At the TASK level, the La-decorated O vacancy (2 adjacent Hf replaced with 2 La) in the vicinity of the a-HfO2-on-a-SiO2 interface (5.5 Å deep in a-HfO2, measured from interface 1) (remark: one site in one model; shallow levels aren't counted; includes a wider rearrangement of the stack) shows a stable charge with the Fermi level at the VBM of amorphous HfO2 of 0.00 e and a stable charge with the Fermi level at the CBM of amorphous HfO2 of -2 e.